Crystal  Symmetry  Functional  Remark  Result
ordered Zn0.5Cd0.5GePAs  C2, no. 5  AM05  doubtful: it includes the strain energy of another functional's geometry  ΔH_f -0.11 eV/atom
TaVCrC2  R3m  DFT-PBEsol  -  electronic DOS in a window of about ±0.2 eV centered on the Fermi energy 0.699 states/eV per atom; Voigt–Reuss–Hill shear modulus 135.1 GPa; Hill-averaged Young's modulus 348.2 GPa; elastic stiffness constant C11 481.1 GPa; elastic stiffness constant C12 134.9 GPa; elastic stiffness constant C13 198.1 GPa